Calculated properties

Compound & Space group & Theory & Optical reflectivity R at 450 nm [%] & Optical reflectivity R at 550 nm [%] & Optical reflectivity R at 633 nm [%] & Optical reflectivity R at 650 nm [%] \\
\hline
Co3Ge & Cmcm & r2SCAN meta-GGA & 53 & 58 & 53 & 53 \\